## theta-aluminum(III) oxide in C2/m, #12, nitrogen substitutional on oxygen neighboring an oxygen vacancy, charge 0, spin 1/2, on the O site with 3 Al at a mean 1.83 Å and the O site with 4 Al at a mean 1.93 Å, about Cs symmetry, nucleus: O with 3 Al at 1.75 to 1.88 Å, 1.75 Å from the atom with the most spin, mean of 2 alike
DD-PBE0 on HSE06 geometries results
remark: this charge is never the stable one
Fermi contact hyperfine coupling a_iso of ¹⁷O: -33.7 MHz
axial component of the ¹⁷O hyperfine tensor, (A∥ − A_iso)/2: -6.33 MHz
oxygen-17 quadrupole coupling constant (QCC): 4.04 MHz
atomic spin population (Voronoi partitioning): 0.040 electrons

## monoclinic zirconium(IV) oxide, scandium substitutional on zirconium neighboring a tantalum substitutional on zirconium, charge -1, spin 1/2, about C1 symmetry, nucleus: O with 1 Ta at 2.17 Å and 3 Zr at 2.17 to 2.28 Å, 2.17 Å from the atom with the most spin
r2SCAN on HSE06 geometries results
remark: in a test radical the isotropic part was over 25% off the all-electron value
Fermi contact hyperfine coupling a_iso of ¹⁷O: -1.54 MHz
axial component of the ¹⁷O hyperfine tensor, (A∥ − A_iso)/2: -3.14 MHz

## monoclinic hafnium(IV) oxide, magnesium substitutional on hafnium neighboring a tantalum substitutional on hafnium, charge -2, spin 1/2, about C1 symmetry, nucleus: O with 3 Hf at 2.11 to 2.26 Å and 1 Ta at 2.21 Å, 2.21 Å from the atom with the most spin
HSE06 results
Fermi contact hyperfine coupling a_iso of ¹⁷O: 0.50 MHz
axial component of the ¹⁷O hyperfine tensor, (A∥ − A_iso)/2: -4.07 MHz
atomic spin population (Voronoi partitioning): 0.042 electrons
PAW-sphere p spin population of the atom: 0.008 electrons